## Sb1 Te2 Ti2 (space group R-3m), isolated sheet, 1L
mBEEF results
remark: doubtful: it includes the strain energy of another functional's geometry
ΔHf: -0.60 eV atom⁻¹

## ordered HMg0.5Hg0.5OF (space group Pm)
r2SCAN-L results
ΔHf: -1.79 eV atom⁻¹

## Ag1 Mg1 Pd1 Sr1 (space group R3m)
r2SCAN-L results
remark: doubtful: it includes the strain energy of another functional's geometry
ΔHf: -0.43 eV atom⁻¹

## Au2 Sb1 Sn1 (space group R3m)
r2SCAN meta-GGA results
ΔHf: -0.02 eV atom⁻¹

## Mg2SeTe (space group R3m)
DFT-LDA results
remark: doubtful: it includes the strain energy of another functional's geometry
ΔHf: -1.01 eV atom⁻¹

## titanium(IV) selenide (TiSe2) (space group R-3m), isolated sheet, 1L
HSE06+D3(BJ) results
remark: doubtful: it includes the strain energy of another functional's geometry
ΔHf: -1.11 eV atom⁻¹

## niobium(IV) telluride (NbTe2) (space group P63/mmc), isolated sheet, 1L
r2SCAN+D3(BJ) results
ΔHf: -0.39 eV atom⁻¹

## In1 La3 Mg2 (space group P4/mmm)
MACE-MPA-0 (machine-learned potential) results
ΔHf: -0.25 eV atom⁻¹

## Pt3 Se5 Te1 (space group Cm)
PET-OMat-S (machine-learned potential) results
remark: doubtful: it includes the strain energy of another functional's geometry
ΔHf: -0.39 eV atom⁻¹

## Ta6W5Al (space group Immm)
r2SCAN meta-GGA results
ΔHf: -0.12 eV atom⁻¹

## Al1 Cu6 (space group R-3m)
WC results
remark: doubtful: it includes the strain energy of another functional's geometry
ΔHf: -0.01 eV atom⁻¹

## Ga2 In4 Se3 Te3 (space group Cm)
rVV10 results
ΔHf: -0.38 eV atom⁻¹

## Ni4Ag5 (space group I4/mmm)
r2SCAN meta-GGA results
ΔHf: 0.24 eV atom⁻¹

## Ge2 Hf3 Si1 Ti3 (space group P-62m)
optB88-vdW results
remark: doubtful: it includes the strain energy of another functional's geometry
ΔHf: -0.68 eV atom⁻¹

## Ni2 Pd1 Si2 (space group P4/mbm)
PET-OMat-S (machine-learned potential) results
ΔHf: -0.52 eV atom⁻¹

## WMoSe2Te2 (space group Cm), sheet, 1 layer
MS2 results
remark: doubtful: it includes the strain energy of another functional's geometry
ΔHf: -0.41 eV atom⁻¹

## C1 Cr3 N1 (space group Cmcm)
DFT-LDA results
remark: doubtful: it includes the strain energy of another functional's geometry
ΔHf: -0.45 eV atom⁻¹

## Fe1 La4 Os1 Rh2 Si8 (space group Cm)
r2SCAN meta-GGA results
ΔHf: -0.84 eV atom⁻¹

## Li1 Na1 O4 Pd1 Zn1 (space group P2/m)
DFT (PBEsol) results
ΔHf: -1.25 eV atom⁻¹

## Ag1 Cu1 La2 (space group Pmc21)
MACE-MPA-0 (machine-learned potential) results
ΔHf: -0.20 eV atom⁻¹

## CsKAs2F8 (space group C2)
PBEsol+D3(BJ) results
ΔHf: -2.41 eV atom⁻¹

## In2 Mg1 Sr2 (space group P4/mbm)
HSE06 hybrid DFT results
remark: doubtful: it includes the strain energy of another functional's geometry
ΔHf: -0.33 eV atom⁻¹

## Ag2 Mg1 S2 Si1 Te2 (space group C2)
r2SCAN meta-GGA results
ΔHf: -0.53 eV atom⁻¹

## S4 Sb6 Te5 (space group Cm)
DFT-LDA results
remark: doubtful: it includes the strain energy of another functional's geometry
ΔHf: -0.17 eV atom⁻¹

## delta-gallium monoselenide, isolated sheet, 1L
rev-vdW-DF2 results
ΔHf: -0.52 eV atom⁻¹

## Be1 Cs2 O2 (space group C2/m)
MACE-MPA-0 (machine-learned potential) results
ΔHf: -1.88 eV atom⁻¹

## Al1 Ga1 Mg1 Pt2 (space group Fmm2)
r2SCAN meta-GGA results
ΔHf: -0.84 eV atom⁻¹

## C1 Ge1 Hf6 Si2 Ta2 (space group C2)
BLYP results
remark: doubtful: it includes the strain energy of another functional's geometry
ΔHf: -0.32 eV atom⁻¹

## Ba1 Rh2 Zn1 (space group R3m)
rev-vdW-DF2 results
remark: doubtful: it includes the strain energy of another functional's geometry
ΔHf: -0.22 eV atom⁻¹

## ordered InAs0.125P0.25Sb0.625 (space group Cm)
N12 results
ΔHf: -0.05 eV atom⁻¹

## O10 Pb4 S1 Te1 (space group Cm)
HSE06 hybrid DFT results
remark: doubtful: it includes the strain energy of another functional's geometry
ΔHf: -1.23 eV atom⁻¹

## I2 K1 Tl1 (space group R-3m)
r2SCAN+SOC results
remark: doubtful: it includes the strain energy of another functional's geometry
ΔHf: -1.30 eV atom⁻¹